First-principles data

TiV5 (P-1), (-111) surface | GGA-PBEsol | E_surf: 2.55 J/m2
tetragonal LiHgAsO4 (100) surface (I-4, #82) | r²SCAN | E_surf: 0.39 J/m2
Mn2CoB2 (P4/mbm), (111) surface | r²SCAN | E_surf: 2.99 J/m2
orthorhombic FeUO4 (130) surface (Pbcn, #60) | r²SCAN | E_surf: 1.10 J/m2
monoclinic ordered ZnSnSb0.5P1.5 (31-1) surface (C2, #5) | r2SCAN+rVV10 (remark: may be polar) | E_surf: 0.86 J/m2
monoclinic ZnSnSbP (11-1) surface (Cc, #9) | r2SCAN+rVV10 | E_surf: 0.74 J/m2
orthorhombic ordered In0.5Al0.5N (320) surface (Pna2_1, #33) | r²SCAN | E_surf: 1.93 J/m2
orthorhombic HfTaB2 (111) surface (Amm2, #38) | r²SCAN | E_surf: 3.07 J/m2